Calculated properties

Compound; Functional; Formation energy [eV per atom]; experimental value
strontium dicarbide-I; HSE06+D3; 0.0; formation enthalpy -84.5 kJ/mol, or -0.292 eV/atom (tetragonal, 298 K)
powellite (calcium molybdate); revTPSS; -2.5; formation enthalpy -369.5 kcal/mol, or -2.671 eV/atom (298 K)
chalcopyrite manganese germanium diarsenide; DFT-PBEsol; 0.1; -
AlB2-type thorium disilicide; RPBE; -0.6; formation enthalpy -174.1 kJ/mol (hexagonal, 298 K)